{"formula": "rhombohedral Co3Ni2Si10", "sg": "R-3m", "case": "Au substitutional on Ni, with 16.7% gold", "xc": "r2SCAN+rVV10", "N(E) within ~0.4 eV of E_F [states/eV per atom]": 0.203}
{"formula": "NaCuAs", "sg": "P63/mmc", "case": "Zr substituting for Na, 1 in 8", "xc": "revPBE", "remark": "doubtful", "N(E) within ~0.4 eV of E_F [states/eV per atom]": 0.422}
{"formula": "hexagonal Zr6GaTe2", "sg": "P-62m", "xc": "SCAN", "remark": "doubtful", "N(E) within ~0.4 eV of E_F [states/eV per atom]": 0.655}
{"formula": "tetragonal CaBi2Pb", "sg": "P4/mmm", "xc": "LDA", "N(E) within ~0.4 eV of E_F [states/eV per atom]": 0.539}
{"formula": "trigonal ordered Sn0.375Si0.625", "sg": "P3m1", "xc": "LDA", "N(E) within ~0.4 eV of E_F [states/eV per atom]": 0.075}
{"formula": "fluorite-type Al2Cu", "case": "Sn substitutional on Al, site fraction 1/16", "xc": "GGA-PBEsol", "N(E) within ~0.4 eV of E_F [states/eV per atom]": 0.277}
{"formula": "Zr6Co4GeSi5", "sg": "Cm", "case": "V substituting for Zr (site 5 of 6), 16.7% V", "xc": "LDA", "N(E) within ~0.4 eV of E_F [states/eV per atom]": 0.723}
{"formula": "ScNbSi", "sg": "Fmmm", "xc": "GGA-PBEsol", "N(E) within ~0.4 eV of E_F [states/eV per atom]": 0.627}
{"formula": "orthorhombic Hf2TiC3", "sg": "Immm", "case": "N substitutional on C (site 1 of 2), with 16.7% nitrogen", "xc": "WC", "N(E) within ~0.4 eV of E_F [states/eV per atom]": 0.181}
{"formula": "cubic palladium diselenide", "sg": "Pa-3", "xc": "GGA-PBE", "N(E) within ~0.4 eV of E_F [states/eV per atom]": 0.558}
{"formula": "A15 Ti3Hg", "sg": "Pm-3n", "xc": "RPBE", "N(E) within ~0.4 eV of E_F [states/eV per atom]": 1.107}
{"formula": "D019 WCo3", "sg": "P6_3/mmc", "case": "Pd substitutional on Co, site fraction 1/18", "xc": "vdW-DF-cx", "N(E) within ~0.4 eV of E_F [states/eV per atom]": 0.846, "near-E_F spin polarization [%]": -5.50, "net spin magnetic moment per cell [Bohr magnetons]": 3.533, "maximum local spin moment [Bohr magnetons]": 0.261}
{"formula": "trigonal TiNb2CN2", "sg": "P-3m1", "case": "neutral H at an interstitial site, 24-atom host supercell", "xc": "GGA-PBE", "N(E) within ~0.4 eV of E_F [states/eV per atom]": 0.403}
{"formula": "orthorhombic NbW2MoSe8", "sg": "Pmm2", "case": "S substitutional on Se (next to 2 Mo and 1 W), site fraction 1/16", "xc": "r²SCAN", "remark": "doubtful", "N(E) within ~0.4 eV of E_F [states/eV per atom]": 0.243}
{"formula": "1T-TaSe2", "sg": "P-3m1", "case": "Ti substituting for Ta, under -3% of biaxial strain in the (0001) plane, 1 in 9", "xc": "optB88-vdW", "N(E) within ~0.4 eV of E_F [states/eV per atom]": 0.462}
{"formula": "orthorhombic MoCr3B4", "sg": "Amm2", "case": "W substitutional on Cr (site 2 of 2), with 11.1% tungsten", "xc": "GGA-PBEsol", "N(E) within ~0.4 eV of E_F [states/eV per atom]": 0.622}
{"formula": "LiNiP2O7", "sg": "C2", "case": "neutral P vacancy, 33-atom cell", "xc": "r2SCAN+rVV10", "N(E) within ~0.4 eV of E_F [states/eV per atom]": 0.210, "near-E_F spin polarization [%]": -21.86, "net spin magnetic moment per cell [Bohr magnetons]": 3.908, "maximum local spin moment [Bohr magnetons]": 1.604}
{"formula": "orthorhombic Nb2CN", "sg": "Imma", "case": "neutral antisite N on the C sublattice (site 2 of 2), 32-atom host supercell", "xc": "SCAN", "N(E) within ~0.4 eV of E_F [states/eV per atom]": 0.351}
{"formula": "Hf3Zr3CN5", "sg": "P2/m", "case": "neutral Hf-on-Zr antisite (next to 6 N), 24-atom cell", "xc": "r²SCAN", "N(E) within ~0.4 eV of E_F [states/eV per atom]": 0.276}
{"formula": "orthorhombic Nb2WMoS8", "sg": "Pmm2", "case": "Bi substitutional on Nb (site 1 of 2), with 25% bismuth", "xc": "r2SCAN+rVV10", "N(E) within ~0.4 eV of E_F [states/eV per atom]": 0.370}
{"formula": "NbW3S4Se4", "sg": "Pm", "xc": "LDA", "N(E) within ~0.4 eV of E_F [states/eV per atom]": 0.244}
{"formula": "delta3-molybdenum mononitride", "case": "neutral O at an interstitial site, 32-atom host supercell", "xc": "GGA-PBE", "N(E) within ~0.4 eV of E_F [states/eV per atom]": 0.424}
{"formula": "hexagonal CaHgGeSb2", "sg": "P-6m2", "case": "Sc substitutional on Ca, with 25% scandium", "xc": "GGA-PBEsol", "N(E) within ~0.4 eV of E_F [states/eV per atom]": 0.421}
{"formula": "orthorhombic Ag2CuSn", "sg": "Pmm2", "xc": "GGA-PBEsol", "N(E) within ~0.4 eV of E_F [states/eV per atom]": 0.265, "isotropic shear modulus μ (Hill approximation) [GPa]": 31.59, "polycrystalline Young's modulus (Hill) [GPa]": 86.36, "Poisson's ratio ν_H in the Hill approximation": 0.367}